PdSe (R-3m, #166)
functional: LDA (VWN)
near-Fermi-level density of states (DOS, window half-width ≈ 0.2 eV): 0.556 states/eV per atom
mean Fermi velocity ⟨v_F⟩: 6.483 10⁵ m/s

BaNiSn3 (I4mm, #107)
functional: HSE06
near-Fermi-level density of states (DOS, window half-width ≈ 0.2 eV): 0.294 states/eV per atom